Calculated properties

Compound & Symmetry & Functional & Heat of formation [eV per atom] \\
\hline
TaNbSe$_{6}$ & P2$_{1}$/m & r2SCAN+rVV10 & -0.76 \\